[r2SCAN] LiPr₂SbO₆ [P2₁/c]: G = 59 GPa, Young's modulus E = 149 GPa
[r2SCAN] LaLuSiO₅ [P2₁/c]: G = 52 GPa, Young's modulus E = 133 GPa
[r²SCAN+U] Ni₂Sc₂O₇ [Fd3̄m]: G = 139 GPa, Young's modulus E = 347 GPa
[r²SCAN+rVV10] Ba₂La₁₂PdTe₁₃ [R3̄]: G = 25 GPa, Young's modulus E = 66 GPa